DFT results

| crystal | symmetry | case | method | remark | surface formation energy [J/m²] |
|---|---|---|---|---|---|
| K₂HgCd₂Te₄ (potassium mercury cadmium telluride) | Ibam, orthorhombic | (001) facet | r²SCAN | - | 0.2 |
| Ge₂SiO₆(101) surface | P4₂/mnm, tetragonal | - | r²SCAN | - | 1.4 |
| CaReB₄ (calcium rhenium boride) | Pbam, orthorhombic | (120) facet | r²SCAN | - | 2.4 |
| Ni₇IrAs₇TeSe₈(100) surface | P1, triclinic | NM calculation | r²SCAN | - | 0.4 |
| ordered NiGe₀.₁₂₅Si₀.₈₇₅(010) surface | P1̄, triclinic | NM calculation | r²SCAN | - | 1.8 |
| Co₃AlO₆ (cobalt aluminum oxide) | R3, rhombohedral | (101̄7) facet, NM calculation | r²SCAN | may be polar | 2.5 |
| Sr₂CdS₃ (strontium cadmium sulfide) | Pnma, orthorhombic | (210) facet | r2SCAN+rVV10 | - | 0.8 |
| Mn₂Sc₃AlO₈ (manganese scandium aluminum oxide) | P2₁3, cubic | (100) facet | r2SCAN+U | - | 1.1 |
| Li₂BiSbO₆(121̄) surface | P2/c, monoclinic | - | r²SCAN | may be polar | 1.2 |
| Pt₂Ga₃Ge (platinum gallium germanide) | Pn3̄m, cubic | (111) facet | r²SCAN | - | 0.9 |
| NaBiTeS(101̄4) surface | R3m, rhombohedral | - | r2SCAN+rVV10 | - | 0.4 |
| Ba3Ca2Ge3 | Cmcm | (021) surface | r²SCAN | - | 0.5 |
| TbIr₃B₂ (terbium iridium boride) | P6/mmm, hexagonal | (112̄2) facet | r²SCAN | - | 2.1 |
| Li8Th3ZrTe12 | C2 | (26-1) surface | r²SCAN | - | 0.3 |
| Mg₁₆Cd₇Sb₂Te₂₃(010) surface | P1, triclinic | - | r²SCAN | - | 0.3 |
| TiTaVCo₃Sn₂Bi(100) surface | Cm, monoclinic | NM calculation | r²SCAN | may be polar | 1.8 |
| Rh₄HgZnTe₂ (rhodium mercury zinc telluride) | P4mm, tetragonal | (001) facet | r²SCAN | - | 0.1 |
| Fe(NO3)2 | C2/c | (001) surface | r2SCAN+U+rVV10 | - | 0.3 |
| HfVO₃ (hafnium vanadium oxide) | R3̄, rhombohedral | (011̄2) facet | r2SCAN+U | - | 1.5 |
| Ti₂Al₅Ge (titanium aluminum germanide) | P4̄m2, tetragonal | (113) facet | r²SCAN | - | 1.6 |
| Eu₂B₂O₅(101̄) surface | P2₁/c, monoclinic | - | r²SCAN | perhaps lowered by a distortion | 0.6 |
| Cu₂TaNiTe₄ (copper tantalum nickel telluride) | Fmm2, orthorhombic | (001) facet | r2SCAN+rVV10 | - | 0.5 |
| Ba₄Sb₂Te(101) surface | Pbam, orthorhombic | - | r2SCAN+rVV10 | perhaps lowered by a distortion | 0.5 |
| GaCrS₃ (gallium chromium sulfide) | P31c, trigonal | (101̄1) facet | r2SCAN+rVV10 | perhaps lowered by a distortion | 0.9 |